Calculated properties

Calculations on ZnAg₂La(10-10) (R-3m, #166) (7.9 Å thick film) with PET-OMat-S (machine-learned potential) (remark: doubtful: the cells may differ in a second way, such as a distortion that only some of them made, so their differences needn't come from the stated change) yield a specific surface energy of 0.65 J/m².
With HSE06, we obtain for V₂CaO₆ (C2/m, #12) a calculated widest band gap in the vicinity of the Fermi level of 4.431 eV and a calculated E_LUMO − E_HOMO of 4.431 eV.
With optB86b-vdW, we obtain for Bi substituting for Sb in Ba2ScSbO6 (Fm-3m) (1 in 4) (remark: doubtful: it includes the strain energy of another functional's geometry) an energy of substitution of 2.82 eV.
With HSE06, we obtain for Ti4N (Cmmm) a DOS within ~0.4 eV of E_F of 0.415 states/eV per atom.
In experiments on I (Cmce), the band gap is 1.3 eV. With HSE06+D3(BJ), we obtain for I (P2/c, #13) a calculated widest band gap in the vicinity of the Fermi level of 1.400 eV and a calculated E_LUMO − E_HOMO of 1.400 eV.
Calculations on a neutral vacancy on the rubidium sublattice in Cu₂K₃RbAs₂ (Pm, #6) (pure-element reservoirs, 32-atom supercell) with r2SCAN yield a formation enthalpy of 1.18 eV.
With r2SCAN, we obtain for Ga₂ZnPt₂ (P4/mbm, #127) a DOS within ~0.2 eV of E_F of 0.183 states/eV per atom.
With SCAN+rVV10, we obtain for gallium replacing cadmium in CdKCl₃ (Imma, #74) (on 1 of 6 sublattice sites) a calculated widest band gap in the vicinity of the Fermi level of 2.217 eV and a calculated E_LUMO − E_HOMO of 0.000 eV.
With rev-vdW-DF2, we obtain for Zn4SbP3I4 (Cm) a ΔH_mix relative to ZnSbI (Cmcm) and ZnPI (Cmcm) of -3.083 meV/atom.
With HSE06, we obtain for Zn₃Cu₂Nb(110) (P4/mmm, #123) (4.0 Å thick film) (remark: doubtful: it includes the strain energy of another functional's geometry) a specific surface energy of 1.44 J/m².
Measurements on GeS2 (amorphous) find an optical gap of 3.2 eV (298 K, approximate). Calculations on GeS2 (P21/c) with HSEsol yield a calculated energy gap of 3.31 eV.
With PBEsol, we obtain for MoHfSi₄(110) (P4/mmm, #123) (9.1 Å thick film) a specific surface energy of 1.98 J/m².
Calculations on AlCu₃ (I4/mmm, #139) with rev-vdW-DF2 yield a DOS within ~0.4 eV of E_F of 0.297 states/eV per atom.
With PET-OMat-S (machine-learned potential), we obtain for ZrY₂Mg₆ (P6/mmm, #191) a formation energy from the elements of -0.01 eV atom⁻¹.
With MACE-MPA-0 (machine-learned potential), we obtain for CrGeO₄ (I4₁md, #109) a modulus of rigidity (Hill average) of 100.6 GPa, a VRH Young's modulus of 256.0 GPa, an elastic stiffness c11 of 371.4 GPa, an elastic stiffness c12 of 31.08 GPa, an elastic stiffness c13 of 124.4 GPa and an elastic stiffness c33 of 408.3 GPa.
Calculations on SnGeS₂Se₂ (Cm, #8) with rev-vdW-DF2 (remark: doubtful: differences from other cells or methods may come from unequal k-meshes, smearings or other settings) yield a reciprocal of the direction-averaged inverse hole effective mass of 0.567 m_e.
Calculations on ZnCd₄S₅(11-20) (R3m, #160) (8.1 Å thick film) with LDA yield an electron affinity χ of 4.36 eV.
Calculations on chlorine replacing selenium in SnAg₂BeSe₄ (I-4, #82) (on 1 of 16 sublattice sites) with HSE06 yield a unit-cell parameter a of 5.993 Å, a c lattice constant of 11.09 Å, an average distance from the dopant site to its nearest neighbor of 1.997 Å and a lattice volume change on a per-atom basis of 1.115 %.
Calculations on Nb₄TiC₄(001) (I4/m, #87) (8.9 Å thick film) with HSE12s yield a calculated energy gap of 0.00 eV.
Calculations on WAs(110) (I4₁md, #109) (4.7 Å thick film) with r²SCAN+rVV10 yield a work function Φ of 4.99 eV.
With r2SCAN, we obtain for a neutral vacancy on the oxygen sublattice (site 2 of 6) in VNbTa₂O₁₀ (Amm2, #38) (periodic cell with 28 atoms) a total magnetization of the cell of 2 μ_B and a largest single-site spin moment (m_max) of 0.778 μ_B.
With optB88-vdW, we obtain for calcium replacing indium in L12 InPt₃ (Pm-3m, #221) (on 1 of 8 sublattice sites) (remark: doubtful: it includes the strain energy of another functional's geometry) an energy of substitution of -1.47 eV.
Calculations on Al₅Cu₂(101) (I4/mmm, #139) (8.3 Å thick film) with r2SCAN yield an average nearest-neighbor distance of 2.591 Å, a distance between the top and bottom atomic planes of the slab of 7.523 Å and a closest atom–atom distance of 2.425 Å.
Calculations on TiZr₅C₆(100) (C2/m, #12) (6.9 Å thick film) with r2SCAN yield a DOS within ~0.2 eV of E_F of 0.152 states/eV per atom.